DFT (PBEsol) gives tetragonal Sc$_4$YN$_5$ in I4/mmm ([001] axis strained uniaxially by +1%) a ⟨ε$_⊥$⟩ of -0.195 %.
DFT (PBE) gives Al5P3As2 in R3m (+2% uniaxial strain along [0001]) a ⟨ε$_⊥$⟩ of -0.383 %.